Computed values

α-cristobalite SiO2(101) with 4.9 single silanols per nm², reaction O-Hf(NEtMe)3* + H2Se → O-Hf(NEtMe)2(SeH)* + HNEtMe (co-reactant's ligand exchange; following O-H* + Hf(NEtMe)4 → O-Hf(NEtMe)3* + HNEtMe; the grafted Hf is bonded to one O and one OH of the surface), 1.63 nm² cell
functional: transition-state theory on r2SCAN+rVV10
remark: this method missed its lab check on barriers; a lower path may exist
decadic logarithm of the rate per available site in 1/s, from the gas phase over the barrier, at 1 Torr and 100 °C: 0.1
decadic logarithm of the rate per available site in 1/s, from the gas phase over the barrier, at 1 Torr and 200 °C: 0.5
decadic logarithm of the rate per available site in 1/s, from the gas phase over the barrier, at 1 Torr and 300 °C: 0.8
decadic logarithm of the rate per available site in 1/s, from the gas phase over the barrier, at 1 Torr and 400 °C: 1.0
log10 of the rate constant in s⁻¹ from the adsorbed state at 100 °C: 5.1
log10 of the rate constant in s⁻¹ from the adsorbed state at 200 °C: 6.6

Cl-terminated Si(100)-(2×1), one Cl per dimer atom, etch step (*Si)2SiCl2 + Cl2(g) → (*Si)SiCl3 + *SiCl (Cl2 breaking the Si-Si back bond; once the site has reacted with 1 Cl2), 1.18 nm² cell
functional: transition-state theory on HSE06-D3(BJ)//r2SCAN+rVV10
remark: r2SCAN+rVV10 missed its lab check on barriers; a lower path may exist; includes the strain of a crowded layer
log10 of the rate in s⁻¹ at which a free site reacts over the barrier with the gas at 1 Torr, 25 °C: -6.5
log10 of the rate in s⁻¹ at which a free site reacts over the barrier with the gas at 1 Torr, 250 °C: -2.8
log10 of the rate in s⁻¹ at which a free site reacts over the barrier with the gas at 1 Torr, 600 °C: -0.6
log10 of the rate constant (s⁻¹) from the adsorbed state at 25 °C: 0.1
log10 of the rate constant (s⁻¹) from the adsorbed state at 250 °C: 5.0